First-principles data

## ordered TiSi₀.₇₅Ge₀.₂₅ (space group Fmmm, No. 69)
MACE-MPA-0 (machine-learned potential) results
bulk modulus B_0: 119 GPa